{"formula": "Mo self-diffusion along the coincidence interface of Mo(110) with N-terminated TiN(111)", "case": "matched at 14:13 surface cells, rotated by 0.8°, TiN strained by 0.2% and -2.7%", "xc": "RPBE", "remark": "the same calculation in r2SCAN missed its lab check; an idealized interface; may depend on the cell's width", "vacancy formation energy of Mo [eV]": 1.19, "Mo self-interstitial atom formation energy [eV]": 3.32}